DFT results

## bare (110) face of tungsten, reaction Si2Cl6 → Si(SiCl3)Cl2* + Cl* at a full inhibitor layer of (dimethylamino)trimethylsilane (bound by SiMe3(NMe2) → SiC5H14N* + ½ H2; 2.0 per nm²), 1.48 nm² slab cell, gas phase at 10 Pa
transition-state theory on r2SCAN+rVV10 results
remark: not checked against measurements; from a constrained structure, not a true saddle; other bonds change too; the inhibitors move aside, over an unknown barrier; the top may be a constrained point on the way into the layer; with estimated vibrations
lg(k_rev/s⁻¹), T = 400 °C: -18.9

## amorphous HfO2 film surface with an areal OH density of 6.7/nm², reaction O-H* + Hf(OtBu)4 → O-Hf(OtBu)3* + tBuOH (Hf(OtBu)4 = tetrakis(tert-butoxo)hafnium) at a full inhibitor layer of aniline (bound by aniline + OH* → C6H6N* + H2O; 4.2 per nm²), 1.19 nm² slab cell, gas phase at 10 Pa
transition-state theory on HSE06-D3(BJ)//r2SCAN+rVV10 results
remark: not checked against measurements; a surface atom is drawn up, over an unknown barrier; an unconfirmed saddle; one patch of a glass that a learned potential made; with estimated vibrations
lg(k_rev/s⁻¹), T = 250 °C: 10.3
log10 of the probability of reaction per gas-surface collision at 250 °C: -27.3

## NH2/NH-terminated amorphous Si3N4 (4.3 NH2/nm², 4.3 NH/nm²), reaction N-H* + MoO2Cl2 → N-MoO2Cl* + HCl at a full inhibitor layer of benzenethiol (bound by PhSH + NH2* → C6H5S* + NH3; 3.4 per nm²), less one molecule per cell,, 1.16 nm² slab cell, gas phase at 10 Pa
transition-state theory on rev-vdW-DF2//r2SCAN+rVV10 results
remark: not checked against measurements; its edge-sharing tetrahedra may be unusually reactive; one patch of a glass that a learned potential made; other bonds change too; the slab has a lower form; with estimated vibrations
lg(k_rev/s⁻¹), T = 400 °C: 6.3
E_a for desorption of the gaseous product (Arrhenius, 400 °C): 0.67 eV
log10 of the desorption rate constant of the gaseous product in s⁻¹ at 400 °C: 10.1

## a-WO3 surface (4.1 OH nm⁻²) representing the native oxide of tungsten, reaction MoF6 → MoF5* + F*, 1.46 nm² slab cell, gas phase at 10 Pa
transition-state theory on ωB97M-V//r2SCAN+rVV10 results
remark: r2SCAN+rVV10 missed its lab check on sticking probabilities; from a constrained structure, not a true saddle; one patch of a glass that a learned potential made; with estimated vibrations
lg(k_rev/s⁻¹), T = 250 °C: 10.9
log10 of the forward rate per site in s⁻¹ at 250 °C, ignoring the reverse reaction: 4.2